{"compound": "BaSn0.25Nb0.75O3", "space_group": "#221", "system": "random solid solution", "method": "r2SCAN", "average magnitude of the local Nb spin moment (atomic spheres) [μ_B]": 0.11}